Relaxed structures from a DFT study of these cases:
- the reaction Hf(OH)* + F* + H2O(g) → Hf(OH)2* + HF(g) at a top Hf atom (originally bonded to 6 F) on HfF4(100)
- the reaction Hf(OH)2* + 2 F* → Hf vacancy + HfF2(OH)2(g) at a top Hf atom (originally bonded to 6 F) on HfF4(100)
- the reaction Hf* + 4 F* → Hf vacancy + HfF4(g) at a top Hf atom (originally bonded to 6 F) on HfF4(100)
- the reaction Hf* + 4 F* + 2 H2O(g) → Hf vacancy + HfF2(OH)2(g) + 2 HF(g) at a top Hf atom (originally bonded to 6 F) on HfF4(100)
- the etch reaction HfF4(s) + 2 H2O(g) → HfF2(OH)2(g) + 2 HF(g) of bulk HfF4 (C2/c)
- a top Hf atom (originally bonded to 6 F) carrying 1 OH (the surface has 1 F fewer) on HfF4(100)
- a top Hf atom (originally bonded to 6 F) carrying 2 OH (the surface has 2 F fewer) on HfF4(100)

They can include metastable forms and reference structures, such as a clean host or a free molecule. Learned potentials proposed many of the starting structures, and made any amorphous part.

A slab (126 F, 2 H, 32 Hf and 2 O atoms), relaxed in r2SCAN+rVV10 with the first 54 atoms held:
162
Lattice="12.5099 0 0 -3.1301 12.1119 0 0 0 32.5" pbc="T T F"
F 6.862 3.337 6
F -0.847 4.198 6.009
F -0.958 9.393 6
F 3.844 10.254 6.009
F 12.185 1.041 6.611
F 3.534 3.062 6.595
F 4.365 7.097 6.611
F 8.224 9.118 6.595
F 9.27 5.714 6.898
F 1.45 11.769 6.898
F 7.005 0.626 7.086
F -0.815 6.682 7.086
F 9.272 3.13 7.294
F 1.452 9.186 7.294
Hf 7.364 2.529 7.61
Hf 10.753 4.718 7.566
Hf -0.456 8.585 7.61
Hf 2.933 10.774 7.566
F 1.586 2.205 8.095
F 6.276 8.261 8.095
F 4.196 5.037 8.199
F 8.885 11.093 8.199
F 5.468 2.561 8.308
F 10.158 8.617 8.308
F 11.482 2.902 8.389
F 3.661 8.958 8.389
Hf -0.117 1.059 8.47
Hf 3.429 3.119 8.461
Hf 4.573 7.115 8.47
Hf 8.118 9.175 8.461
F 7.421 4.031 8.985
F -0.319 5.206 9.028
F -0.399 10.087 8.985
F 4.371 11.262 9.028
F 1.973 4.347 9.243
F 6.662 10.404 9.243
F 10.512 0.708 9.254
F 3.602 1.217 9.28
F 8.157 1.512 9.276
F 6.129 6.044 9.302
F 2.691 6.764 9.254
F 8.292 7.274 9.28
F 0.337 7.568 9.277
F -1.691 12.1 9.302
F 9.638 5.04 9.384
F 1.818 11.096 9.384
F 0.243 1.979 10.409
F 4.248 3.604 10.396
Hf 7.881 5.522 10.368
Hf 1.084 5.927 10.354
F 4.932 8.034 10.41
F 8.938 9.661 10.396
Hf 0.06 11.578 10.368
Hf 5.774 11.983 10.354
F 7.152 0.314 11.404
F 6.284 4.602 11.415
F 2.779 5.401 11.416
F -0.665 6.359 11.412
F -1.535 10.655 11.41
F 7.471 11.459 11.415
F 4.665 0.395 11.5
F 2.288 0.921 11.52
F 9.432 1.511 11.522
F 8.657 3.913 11.464
F 0.612 4.203 11.454
F 9.351 6.449 11.506
F 6.978 6.981 11.517
F 1.62 7.57 11.514
F 0.839 9.975 11.472
F 5.3 10.262 11.456
F 0.004 0.391 12.35
Hf 0.915 2.271 12.336
Hf 4.384 4.427 12.313
F 4.69 6.447 12.347
Hf 5.606 8.327 12.333
Hf 9.078 10.484 12.309
F 2.783 3.082 12.364
F 7.473 9.143 12.363
F 5.166 2.571 12.741
F 11.423 2.575 12.707
F 3.606 8.633 12.708
F 9.854 8.628 12.734
Hf 5.963 0.709 13.106
F 7.552 2.068 13.108
Hf 9.43 2.873 13.128
F 10.333 4.755 13.067
Hf 10.65 6.769 13.114
F -0.268 8.12 13.082
Hf 1.612 8.92 13.128
F 2.509 10.811 13.078
F 0.893 3.61 13.937
F 5.693 4.765 13.928
F -0.226 5.779 13.945
F 5.599 9.661 13.942
F -2.109 10.817 13.921
F 4.493 11.829 13.903
F 4.011 0.511 13.98
F 9.75 0.991 14.024
F 1.611 1.22 14.036
F 8.087 4.189 14.024
F 3.174 4.904 13.973
F 8.718 6.578 14.006
F 1.91 7.037 14.021
F 6.302 7.271 14.026
F 0.269 10.215 14.048
F 7.877 10.969 13.973
F 6.071 1.408 15.039
F 10.187 3.215 15.047
F -1.736 7.526 15.036
F 2.386 9.257 15.037
Hf 1.429 5.263 15.08
Hf 7.147 5.69 15.095
Hf 6.127 11.329 15.063
Hf -0.658 11.743 15.092
F 8.304 0.784 16.123
F 2.317 3.662 16.062
F 0.488 6.834 16.147
F 7.039 9.757 16.065
F 4.538 10.499 16.145
F 6.736 3.909 16.18
F -0.166 4.429 16.17
F 8.886 5.223 16.22
F 5.394 6.031 16.182
F -1.081 9.992 16.225
F 1.109 11.27 16.192
F -2.442 12.078 16.152
F 10.576 0.049 16.444
F 2.824 1.156 16.428
F 2.764 6.064 16.431
F 7.497 7.25 16.399
Hf 6.877 2.003 16.972
Hf 10.453 4.123 16.98
Hf -0.933 8.068 16.975
Hf 2.665 10.156 16.964
F 11.503 2.298 17.144
F 4.869 2.412 17.062
F 3.734 8.336 17.055
F 9.565 8.452 17.123
F 8.791 2.896 17.249
F 0.988 8.956 17.239
F 10.884 6.131 17.334
F 6.213 0.056 17.366
Hf 12.017 0.462 17.821
Hf 2.928 2.691 17.878
Hf 4.195 6.519 17.855
Hf 7.591 8.738 17.876
F 4.093 4.499 18.14
F 8.794 10.589 18.121
F 1.258 1.289 18.354
O 6.006 7.294 18.512
F 6.278 9.97 18.531
F 1.597 3.873 18.57
F 6.849 2.204 18.835
F -0.903 8.209 18.847
F 2.766 10.025 18.837
F 10.526 4.052 18.851
F 11.113 0.741 19.439
F 3.653 1.936 19.442
O 3.235 6.878 19.422
H 5.964 7.475 19.462
F 8.329 8.191 19.529
H 2.678 7.185 20.136

A slab (126 F, 2 H, 32 Hf and 2 O atoms), relaxed in r2SCAN+rVV10 with the first 54 atoms held:
162
Lattice="12.5099 0 0 -3.1301 12.1119 0 0 0 32.5" pbc="T T F"
F 6.862 3.337 6
F -0.847 4.198 6.009
F -0.958 9.393 6
F 3.844 10.254 6.009
F 12.185 1.041 6.611
F 3.534 3.062 6.595
F 4.365 7.097 6.611
F 8.224 9.118 6.595
F 9.27 5.714 6.898
F 1.45 11.769 6.898
F 7.005 0.626 7.086
F -0.815 6.682 7.086
F 9.272 3.13 7.294
F 1.452 9.186 7.294
Hf 7.364 2.529 7.61
Hf 10.753 4.718 7.566
Hf -0.456 8.585 7.61
Hf 2.933 10.774 7.566
F 1.586 2.205 8.095
F 6.276 8.261 8.095
F 4.196 5.037 8.199
F 8.885 11.093 8.199
F 5.468 2.561 8.308
F 10.158 8.617 8.308
F 11.482 2.902 8.389
F 3.661 8.958 8.389
Hf -0.117 1.059 8.47
Hf 3.429 3.119 8.461
Hf 4.573 7.115 8.47
Hf 8.118 9.175 8.461
F 7.421 4.031 8.985
F -0.319 5.206 9.028
F -0.399 10.087 8.985
F 4.371 11.262 9.028
F 1.973 4.347 9.243
F 6.662 10.404 9.243
F 10.512 0.708 9.254
F 3.602 1.217 9.28
F 8.157 1.512 9.276
F 6.129 6.044 9.302
F 2.691 6.764 9.254
F 8.292 7.274 9.28
F 0.337 7.568 9.277
F -1.691 12.1 9.302
F 9.638 5.04 9.384
F 1.818 11.096 9.384
F 0.243 1.979 10.409
F 4.248 3.604 10.396
Hf 7.881 5.522 10.368
Hf 1.084 5.927 10.354
F 4.932 8.034 10.41
F 8.938 9.661 10.396
Hf 0.06 11.578 10.368
Hf 5.774 11.983 10.354
F 7.148 0.324 11.396
F 6.286 4.6 11.414
F 2.779 5.398 11.413
F -0.667 6.356 11.41
F -1.535 10.657 11.408
F 7.47 11.459 11.417
F 4.664 0.398 11.493
F 2.288 0.924 11.521
F 9.427 1.51 11.523
F 8.666 3.909 11.455
F 0.614 4.201 11.453
F 9.348 6.442 11.515
F 6.978 6.982 11.514
F 1.623 7.56 11.527
F 0.838 9.975 11.475
F 5.294 10.266 11.455
Hf 0.914 2.27 12.339
Hf 4.381 4.429 12.313
F 4.689 6.449 12.342
Hf 5.605 8.33 12.33
Hf 9.081 10.484 12.311
F 0.004 0.391 12.351
F 2.783 3.083 12.376
F 7.472 9.146 12.359
F 5.168 2.57 12.743
F 11.42 2.575 12.709
F 3.606 8.63 12.709
F 9.855 8.629 12.731
Hf 5.963 0.704 13.094
F 7.552 2.071 13.122
Hf 9.426 2.877 13.125
F 10.344 4.755 13.077
Hf 10.655 6.772 13.115
F -0.266 8.125 13.07
Hf 1.614 8.919 13.136
F 2.511 10.81 13.065
F 0.881 3.615 13.936
F 5.68 4.772 13.918
F -0.216 5.789 13.949
F 5.598 9.66 13.943
F -2.099 10.816 13.921
F 4.502 11.825 13.881
F 4.009 0.509 13.975
F 9.761 0.987 14.013
F 1.606 1.22 14.044
F 8.08 4.226 13.977
F 3.161 4.918 13.976
F 8.737 6.595 14.026
F 6.31 7.277 14.015
F 7.885 10.964 13.975
F 1.908 7.048 14.063
F 0.279 10.209 14.065
F 6.079 1.374 15.034
F -1.709 7.543 15.032
F 2.405 9.275 15.034
F 10.136 3.209 15.059
Hf 1.422 5.252 15.094
Hf 7.139 5.7 15.085
Hf 6.129 11.334 15.055
Hf -0.653 11.745 15.104
F 2.306 3.626 16.033
F 8.305 0.803 16.101
F 6.729 3.877 16.104
F 7.028 9.759 16.064
F -0.195 4.415 16.163
F 8.849 5.198 16.233
F 5.395 6.023 16.167
F 0.495 6.809 16.181
F -1.05 10.005 16.241
F 4.538 10.528 16.15
F 1.154 11.288 16.195
F -2.458 12.051 16.161
F 2.793 1.13 16.449
F 7.518 7.252 16.396
F 10.564 0.043 16.452
F 2.76 5.986 16.509
Hf 6.846 2.004 16.938
F 4.825 2.385 16.923
Hf 10.426 4.118 16.99
Hf -0.931 8.069 16.975
F 3.745 8.324 17.022
Hf 2.682 10.143 16.973
F 11.463 2.291 17.148
F 9.574 8.497 17.089
F 1 8.951 17.231
F 8.757 2.878 17.294
F 10.853 6.135 17.315
F 6.251 0.08 17.446
Hf 12.01 0.464 17.825
Hf 2.944 2.72 17.868
Hf 4.187 6.486 17.888
Hf 7.599 8.74 17.873
F 8.758 10.58 18.147
O 4.247 4.442 18.319
F 1.215 1.337 18.354
F 5.972 7.314 18.368
F 1.623 3.932 18.528
F 6.251 9.913 18.545
F 6.612 2.569 18.742
H 5.07 4.047 18.654
F -0.915 8.215 18.845
F 2.771 10 18.848
F 10.512 4.061 18.859
F 3.662 1.807 19.357
O 3.191 7.005 19.387
F 8.349 8.027 19.444
F 11.116 0.734 19.45
H 2.754 7.63 19.966

A slab (126 F, 2 H, 32 Hf and 2 O atoms), relaxed in r2SCAN+rVV10 with the first 54 atoms held:
162
Lattice="12.5099 0 0 -3.1301 12.1119 0 0 0 32.5" pbc="T T F"
F 6.862 3.337 6
F -0.847 4.198 6.009
F -0.958 9.393 6
F 3.844 10.254 6.009
F 12.185 1.041 6.611
F 3.534 3.062 6.595
F 4.365 7.097 6.611
F 8.224 9.118 6.595
F 9.27 5.714 6.898
F 1.45 11.769 6.898
F 7.005 0.626 7.086
F -0.815 6.682 7.086
F 9.272 3.13 7.294
F 1.452 9.186 7.294
Hf 7.364 2.529 7.61
Hf 10.753 4.718 7.566
Hf -0.456 8.585 7.61
Hf 2.933 10.774 7.566
F 1.586 2.205 8.095
F 6.276 8.261 8.095
F 4.196 5.037 8.199
F 8.885 11.093 8.199
F 5.468 2.561 8.308
F 10.158 8.617 8.308
F 11.482 2.902 8.389
F 3.661 8.958 8.389
Hf -0.117 1.059 8.47
Hf 3.429 3.119 8.461
Hf 4.573 7.115 8.47
Hf 8.118 9.175 8.461
F 7.421 4.031 8.985
F -0.319 5.206 9.028
F -0.399 10.087 8.985
F 4.371 11.262 9.028
F 1.973 4.347 9.243
F 6.662 10.404 9.243
F 10.512 0.708 9.254
F 3.602 1.217 9.28
F 8.157 1.512 9.276
F 6.129 6.044 9.302
F 2.691 6.764 9.254
F 8.292 7.274 9.28
F 0.337 7.568 9.277
F -1.691 12.1 9.302
F 9.638 5.04 9.384
F 1.818 11.096 9.384
F 0.243 1.979 10.409
F 4.248 3.604 10.396
Hf 7.881 5.522 10.368
Hf 1.084 5.927 10.354
F 4.932 8.034 10.41
F 8.938 9.661 10.396
Hf 0.06 11.578 10.368
Hf 5.774 11.983 10.354
F 7.149 0.314 11.4
F 6.287 4.601 11.417
F 2.78 5.399 11.412
F -0.668 6.36 11.408
F -1.537 10.658 11.409
F 7.47 11.458 11.416
F 4.663 0.4 11.496
F 2.288 0.924 11.519
F 9.432 1.51 11.519
F 8.667 3.912 11.457
F 0.612 4.203 11.452
F 9.349 6.443 11.512
F 6.978 6.982 11.515
F 1.62 7.561 11.53
F 0.837 9.976 11.477
F 5.297 10.264 11.456
Hf 0.914 2.27 12.337
Hf 4.382 4.43 12.312
F 4.69 6.45 12.342
Hf 5.604 8.331 12.33
Hf 9.078 10.485 12.313
F 0.003 0.392 12.353
F 2.782 3.084 12.37
F 7.472 9.145 12.363
F 5.166 2.574 12.743
F 11.419 2.574 12.707
F 3.605 8.631 12.709
F 9.855 8.628 12.732
Hf 5.961 0.707 13.096
F 7.552 2.069 13.099
Hf 9.427 2.873 13.124
F 10.34 4.756 13.083
Hf 10.657 6.772 13.112
F -0.266 8.127 13.079
Hf 1.615 8.921 13.141
F 2.509 10.81 13.067
F 0.882 3.612 13.932
F 5.682 4.779 13.924
F -0.208 5.788 13.935
F 5.591 9.663 13.944
F -2.106 10.815 13.921
F 4.483 11.826 13.907
F 4.018 0.512 13.99
F 9.743 0.984 14.016
F 1.614 1.219 14.038
F 8.079 4.211 13.987
F 3.165 4.917 13.972
F 8.727 6.593 14.012
F 6.305 7.28 14.019
F 7.874 10.966 13.976
F 1.916 7.047 14.06
F 0.276 10.215 14.063
F 6.091 1.418 15.024
F -1.716 7.522 15.033
F 2.399 9.271 15.044
F 10.145 3.204 15.055
Hf 1.423 5.254 15.088
Hf 7.15 5.702 15.078
Hf 6.119 11.329 15.067
Hf -0.661 11.744 15.104
F 2.313 3.626 16.019
F 8.298 0.789 16.12
F 6.719 3.907 16.125
F 7.025 9.753 16.067
F -2.464 12.065 16.148
F -0.19 4.419 16.153
F 8.866 5.207 16.219
F 5.4 6.054 16.173
F 0.499 6.817 16.174
F -1.07 9.998 16.232
F 4.53 10.499 16.172
F 1.134 11.29 16.205
F 10.566 0.043 16.445
F 7.503 7.245 16.401
F 2.782 1.128 16.455
F 2.759 5.986 16.504
Hf 6.842 2.017 16.936
F 4.817 2.375 16.921
Hf 10.434 4.116 16.985
Hf -0.932 8.067 16.98
Hf 2.661 10.158 16.993
F 11.475 2.295 17.135
F 3.666 8.31 17.123
F 9.566 8.466 17.088
F 0.982 8.962 17.245
F 8.755 2.884 17.274
F 10.868 6.126 17.324
F 6.236 0.102 17.428
Hf 12.007 0.464 17.824
Hf 2.932 2.719 17.861
Hf 4.22 6.464 17.871
Hf 7.605 8.738 17.872
F 8.797 10.588 18.126
O 4.251 4.434 18.288
F 1.21 1.34 18.367
F 1.616 3.951 18.497
O 6 7.293 18.511
F 6.29 9.955 18.548
F 6.607 2.597 18.736
H 5.058 4.034 18.657
F -0.942 8.22 18.845
F 10.503 4.047 18.853
F 2.751 10.078 18.861
F 11.048 0.732 19.412
F 3.661 1.878 19.384
F 3.358 6.865 19.494
H 5.926 7.517 19.452
F 8.358 8.156 19.504

A slab (126 F, 2 H, 32 Hf and 2 O atoms), relaxed in r2SCAN+rVV10 with the first 54 atoms held:
162
Lattice="12.5099 0 0 -3.1301 12.1119 0 0 0 32.5" pbc="T T F"
F 6.862 3.337 6
F -0.847 4.198 6.009
F -0.958 9.393 6
F 3.844 10.254 6.009
F 12.185 1.041 6.611
F 3.534 3.062 6.595
F 4.365 7.097 6.611
F 8.224 9.118 6.595
F 9.27 5.714 6.898
F 1.45 11.769 6.898
F 7.005 0.626 7.086
F -0.815 6.682 7.086
F 9.272 3.13 7.294
F 1.452 9.186 7.294
Hf 7.364 2.529 7.61
Hf 10.753 4.718 7.566
Hf -0.456 8.585 7.61
Hf 2.933 10.774 7.566
F 1.586 2.205 8.095
F 6.276 8.261 8.095
F 4.196 5.037 8.199
F 8.885 11.093 8.199
F 5.468 2.561 8.308
F 10.158 8.617 8.308
F 11.482 2.902 8.389
F 3.661 8.958 8.389
Hf -0.117 1.059 8.47
Hf 3.429 3.119 8.461
Hf 4.573 7.115 8.47
Hf 8.118 9.175 8.461
F 7.421 4.031 8.985
F -0.319 5.206 9.028
F -0.399 10.087 8.985
F 4.371 11.262 9.028
F 1.973 4.347 9.243
F 6.662 10.404 9.243
F 10.512 0.708 9.254
F 3.602 1.217 9.28
F 8.157 1.512 9.276
F 6.129 6.044 9.302
F 2.691 6.764 9.254
F 8.292 7.274 9.28
F 0.337 7.568 9.277
F -1.691 12.1 9.302
F 9.638 5.04 9.384
F 1.818 11.096 9.384
F 0.243 1.979 10.409
F 4.248 3.604 10.396
Hf 7.881 5.522 10.368
Hf 1.084 5.927 10.354
F 4.932 8.034 10.41
F 8.938 9.661 10.396
Hf 0.06 11.578 10.368
Hf 5.774 11.983 10.354
F 7.145 0.326 11.389
F 6.286 4.6 11.412
F 2.778 5.398 11.417
F -0.664 6.365 11.412
F -1.532 10.654 11.411
F 7.468 11.455 11.42
F 4.661 0.39 11.502
F 2.286 0.921 11.521
F 9.429 1.509 11.524
F 8.663 3.914 11.463
F 0.613 4.203 11.453
F 9.352 6.447 11.506
F 6.979 6.98 11.52
F 1.624 7.565 11.52
F 0.844 9.967 11.459
F 5.295 10.262 11.459
Hf 0.914 2.271 12.338
Hf 4.384 4.425 12.313
F 4.692 6.444 12.339
Hf 5.608 8.328 12.328
Hf 9.082 10.484 12.311
F 0 0.392 12.351
F 2.783 3.082 12.369
F 7.473 9.141 12.365
F 5.17 2.569 12.738
F 11.422 2.582 12.698
F 3.61 8.621 12.727
F 9.858 8.628 12.734
Hf 5.968 0.708 13.103
F 7.552 2.077 13.115
Hf 9.431 2.876 13.129
F 10.337 4.757 13.075
Hf 10.65 6.768 13.116
F -0.266 8.121 13.094
Hf 1.608 8.923 13.12
F 2.524 10.809 13.066
F 4.533 11.842 13.844
F 0.887 3.61 13.937
F 5.696 4.762 13.92
F -0.212 5.783 13.935
F -2.111 10.821 13.922
F 4.014 0.523 13.977
F 9.778 0.998 14.018
F 1.608 1.219 14.042
F 8.09 4.2 14.012
F 3.174 4.905 13.98
F 8.706 6.584 13.999
F 1.925 7.042 14.042
F 6.278 7.271 14.034
F 5.592 9.649 13.953
F 0.269 10.239 14.009
F 7.878 10.953 13.978
F 6.079 1.369 15.046
F -1.742 7.503 15.039
F 2.363 9.275 15.024
F 10.174 3.216 15.054
Hf 1.427 5.257 15.089
Hf 7.145 5.685 15.096
Hf 6.129 11.346 15.051
Hf -0.646 11.744 15.093
H 4.135 8.265 15.968
F 8.317 0.81 16.109
F 2.296 3.63 16.052
F 0.488 6.838 16.15
F 6.979 9.768 16.095
F 4.488 10.579 16.073
F 6.746 3.893 16.163
F -0.181 4.435 16.166
F 8.881 5.223 16.224
F 5.379 6.008 16.165
F -1.054 9.974 16.191
F 1.121 11.264 16.184
F -2.43 12.047 16.171
F 10.585 0.052 16.432
F 2.831 1.147 16.437
F 7.499 7.256 16.387
F 2.746 5.999 16.484
O 3.849 8.325 16.89
Hf 6.871 1.995 16.983
F 4.867 2.433 17.05
Hf 10.446 4.121 16.991
Hf -0.942 8.067 16.977
Hf 2.672 10.133 16.989
F 11.504 2.294 17.141
F 9.559 8.493 17.082
F 8.786 2.899 17.274
F 10.872 6.136 17.346
F 0.987 8.956 17.265
F 6.22 0.05 17.414
Hf 12.015 0.459 17.822
Hf 2.926 2.693 17.879
Hf 4.194 6.535 17.873
Hf 7.591 8.722 17.892
F 8.738 10.579 18.143
F 4.071 4.506 18.191
F 1.251 1.278 18.355
F 6.02 7.252 18.401
F 1.577 3.856 18.563
F 6.237 9.874 18.581
F 6.83 2.229 18.841
F -0.942 8.249 18.844
F 10.545 4.046 18.858
F 2.829 9.944 18.853
F 11.113 0.748 19.439
F 3.644 1.891 19.423
O 3.199 7.076 19.355
F 8.373 8.043 19.46
H 2.772 7.647 19.994

A molecule (2 F, 2 H, 1 Hf and 2 O atoms), relaxed in r2SCAN+rVV10:
7
pbc="F F F"
Hf 0.426 -0.189 0.14
F 1.356 0.24 1.744
F 1.447 -1.464 -0.836
O 0.244 1.386 -0.905
H -0.043 2.132 -1.421
O -1.249 -0.967 0.591
H -2.181 -1.138 0.686
